Calculated properties

Calculations on a (110) slab of cubic Th in Fm-3m (t_film = 7.0 Å) with DFT-r2SCAN (remark: doubtful) yield a N(E) within ~0.2 eV of EF of 1.474 states/eV per atom.

Calculations on a (100) slab of orthorhombic TaNbP2 in Imm2 (t_film = 8.3 Å) with DFT-PBE (remark: doubtful: it includes the strain energy of another functional's geometry) yield a specific surface energy of 2.78 J m-2.

With SevenNet-l3i5 (machine-learned potential), we obtain for tetragonal Sr2HfZrO6 in I4/m (remark: without LO-TO splitting) a highest Γ-point phonon frequency of 794 cm^-1.

With rev-vdW-DF2, we obtain for a neutral zirconium monovacancy (V_Zr) in hexagonal ZrCl3 in P63/mcm (24-atom supercell) a N(E) within ~0.4 eV of EF of 0.018 states/eV per atom.